trigonal AcMg4P3Te in P3m1, trigonal; r2SCANh; cell volume per atom 26 Å³ per atom